Simulation summary

compound & case & functional & remark & result \\
\hline
SiHCl₂ adsorbate on the Si-terminated (111) surface of CoSi₂ precovered with 3.4 C₂H₅C₅H₄ per nm² & lateral cell area: 1.49 nm² & rev-vdW-DF2 & this method missed its lab check on clean surfaces; the layer has a lower arrangement that the search missed & ΔEf (vs. HCl(g), SiH₄(g), H₂(g)) -2.28 eV \\
Hf/N-terminated HfN(100) with adsorbed CH₂C(CH)CH₂ & - & rev-vdW-DF2 & this method missed its lab check & formation energy with CH₄(g) and H₂(g) as reference states 3.56 eV \\
interstitial H near the interface of Si3N4 on the polar faces of Al0.25Ga0.75N & 5.7 Å into the amorphous Si3N4 from interface 2, the N face, (000-1), of Al0.25Ga0.75N against Si3N4, bonded to 1 N at charge +1, bonded to 1 Si at charge -1, Fermi level at the VBM of Al0.25Ga0.75N, against H2 molecules & HSE06 hybrid DFT & one site in one model; not checked against measurements & formation energy of the +1 charge state -2.32 eV \\
atomic O adsorbed on Al-terminated NiAl(100) & - & optB88-vdW//rev-vdW-DF2 & the same calculation in rev-vdW-DF2 missed its lab check & formation energy with H₂O(g) and H₂(g) as reference states -2.02 eV \\
CHC(C)CHO adsorbed on Ir(100) & - & r2SCAN+rVV10//rev-vdW-DF2 & the same calculation in rev-vdW-DF2 missed its lab check & ΔEf (vs. CH₄(g), H₂O(g), H₂(g)) 5.37 eV \\
SiH2I adsorbed on Ru/Si-terminated CsCl-type RuSi(110) precovered with 2.1 tmm per nm² & 0.97 nm² cell, tmm: trimethylenemethane & r2SCAN+rVV10//rev-vdW-DF2 & the same calculation in rev-vdW-DF2 missed its lab check on clean surfaces & ΔEf (vs. SiH₄(g), HI(g), H₂(g)) -2.62 eV; adsorption energy difference from the bare surface (positive if weaker) -0.20 eV \\
oxygen vacancy close to the Si(001)–SiO₂ interface in structural model 3 & depth 4.2 Å in a-SiO₂ from interface 1, site with 2 Si bonds, Fermi level at the Si valence-band maximum, referenced to O₂ molecules & r2SCAN meta-GGA & one site in one model; not checked against measurements & formation energy of the +2 charge state 9.45 eV; formation energy of the +1 charge state 8.50 eV; formation energy of the 0 charge state 5.52 eV \\
Al(C₂H₅)(acetylacetonato) adsorbate on Al/Ru-terminated RuAl(110) & acac: acetylacetonate & RPBE//rev-vdW-DF2 & the same calculation in rev-vdW-DF2 missed its lab check & E_f (vs. Al(s), CH₄(g), H₂O(g), H₂(g)) 5.99 eV \\
substitutional zinc (Zn_Hf) near the interface in an amorphous HfO₂-on-In₃GaZn₂O₈ stack, both layers amorphous & 2.5 Å inside a-HfO₂ from interface #2, 7 oxygen neighbours, Fermi level at the amorphous In₃GaZn₂O₈ VBM, relative to bulk hcp Zn and hcp Hf & HISS & one site in one model; a hybrid's energy for a metal is a doubtful reference; not checked against measurements & formation energy of the -1 charge state 12.58 eV; formation energy of the -2 charge state 13.98 eV \\
O-vacancy defect near the Hf₀.₅Zr₀.₅O₂(100) (orthorhombic)/Al₂O₃ (amorphous) interface & 1.0 Å into the amorphous Al2O3 from interface 2, at a site bonded to 2 Al + 1 Zr, Fermi level at the VBM of orthorhombic Hf0.5Zr0.5O2, against O2 molecules & r2SCAN meta-GGA & one site in one model; a lower structure may be missing; not checked against measurements & formation energy of the +2 charge state 1.08 eV \\
near-interface O interstitial in Si₂N₂O/Si(001) & 3.8 Å into the Si from interface 2, bonded to 2 Si at charge 0, Fermi level at the VBM of Si, against O2 molecules & HSE06 hybrid DFT & one site in one model; not checked against measurements & formation energy of the 0 charge state -3.07 eV \\
CCCHCHCH ring adsorbed on Pt(111) & - & rev-vdW-DF2 & this method missed its lab check & formation energy with CH₄(g) and H₂(g) as reference states 6.30 eV \\
interstitial hydrogen near the interface between amorphous HfO₂ and the underlying amorphous Al₂O₃ & d = 1.1 Å into a-Al₂O₃ from interface 1, configuration 1 O at q = +1 and 1 Al + 1 Hf at q = -1, EF − EV(a-HfO₂) = 0, H₂-molecule chemical potential & HISS & one site in one model; not checked against measurements & formation energy of the 0 charge state 2.36 eV; formation energy of the -1 charge state 5.01 eV \\
interstitial O near the interface of HfO₂/SiO₂ on Si(110) & 2.3 Å into the amorphous HfO2 from interface 3, the second interface of SiO2 with HfO2, bonded to 3 Hf + 1 O at charge 0, bonded to 2 Hf at charge -2, Fermi level at the VBM of Si, against O2 molecules & HSE06 hybrid DFT & one site in one model; not checked against measurements & formation energy of the 0 charge state 0.85 eV \\
SiH₂Cl on Si-terminated Mo₃Si(110) with 8.9 Cl atoms per nm² preadsorbed & lateral cell area: 1.35 nm² & r2SCAN+rVV10//rev-vdW-DF2 & the same calculation in rev-vdW-DF2 missed its lab check on clean surfaces & ΔEf (vs. SiH₄(g), HCl(g), H₂(g)) -0.07 eV; adsorption energy difference from the bare surface (positive if weaker) 1.94 eV \\
a Si vacancy near the interface of SiO2 on 4H-SiC(11-20) & 5.3 Å into the 4H-SiC from interface 1, at a site bonded to 4 C, Fermi level at the VBM of 4H-SiC, against Si & HISS & one site in one model; not checked against measurements & formation energy of the -1 charge state 9.96 eV; formation energy of the -2 charge state 12.81 eV; formation energy of the -3 charge state 15.99 eV; formation energy of the -4 charge state 19.76 eV \\
interstitial hydrogen near the interface between amorphous Al₂O₃ and the underlying amorphous Si₃N₄ & in a-Si₃N₄, 4.0 Å from interface 2, bonded to 1 N when q = +1 and to 1 N when q = -1, EF − E_VBM(a-Si₃N₄) = 0, H₂ molecular reference & r2SCAN meta-GGA & one site in one model; not checked against measurements & formation energy of the +1 charge state -2.42 eV \\
CHOH adsorbed on Ru(0001) precovered with 1,5-cyclooctadiene at 1.3 molecules per nm² & 1.59 nm² cell, cod: 1,5-cyclooctadiene & optB88-vdW//rev-vdW-DF2 & the same calculation in rev-vdW-DF2 missed its lab check on clean surfaces; an adsorbed state may be short-lived & ΔEf (vs. CH₄(g), H₂O(g), H₂(g)) 1.39 eV \\
interstitial indium near the interface between amorphous Al₂O₃ and the underlying amorphous InGa₃Zn₂O₈ & 1.7 Å into the amorphous InGa3Zn2O8 from interface 1, bonded to 5 O at charge +3, bonded to 3 O + 1 Zn at charge +1, Fermi level at the VBM of amorphous InGa3Zn2O8, against tetragonal In & HISS & one site in one model; not converged with the cell's size; a hybrid's energy for a metal is a doubtful reference; not checked against measurements & formation energy of the +2 charge state -5.21 eV \\
interstitial O near the interface of amorphous SiO2 on amorphous InGaZnO4 (model 2) & 6.3 Å into the amorphous InGaZnO4 from interface 2, bonded to 1 Ga + 1 In + 1 Zn at charge +2, bonded to 1 Ga + 1 In + 1 Zn at charge -2, Fermi level at the VBM of amorphous InGaZnO4, against O2 molecules & HISS & one site in one model; the defect moves or rebonds away from this site; not checked against measurements & formation energy of the 0 charge state 1.03 eV \\
near-interface O interstitial in HfO₂/Si(001) & 0.7 Å into the Si from interface 1, the upper (001) face of Si against HfO2, bonded to 2 Si at charge 0, bonded to 1 Hf + 2 Si at charge -2, Fermi level at the VBM of Si, against O2 molecules & HISS & one site in one model; not checked against measurements & formation energy of the 0 charge state -4.33 eV; formation energy of the -2 charge state -0.76 eV \\
Cl on O's site in amorphous In-Ga-Zn oxide (In:Ga:Zn = 10:1:1) & at an O site originally bonded to Ga at 1.86 Å, Ga at 1.87 Å, Zn at 1.97 Å, Fermi level at the conduction band minimum, against ½Cl2 and ½O2 & HSE06 (relaxed in HSE06) & a learned potential made the glass; not checked against measurements; one site in one model & energy required to form the defect in charge state +1 0.66 eV \\
AlCl₄ adsorbed on Al/Cu-terminated η2-CuAl(001) (axes b < c < a) & - & RPBE//rev-vdW-DF2 & the same calculation in rev-vdW-DF2 missed its lab check; some starts fell apart, so it may be short-lived & formation energy E_f with respect to solid aluminum and gaseous HCl and H₂ -5.23 eV \\
interstitial oxygen near the interface between amorphous HfO₂ and the underlying amorphous InGa₃Zn₂O₈ & 5.9 Å into the amorphous InGa3Zn2O8 from interface 1, bonded to 1 Ga + 1 O + 1 Zn at charge 0, bonded to 3 Ga at charge -2, Fermi level at the VBM of amorphous InGa3Zn2O8, against O2 molecules & HSE06 hybrid DFT & one site in one model; includes a wider rearrangement of the stack; not converged with the cell's size; its depth differs with its charge; not checked against measurements & formation energy of the -2 charge state 4.89 eV \\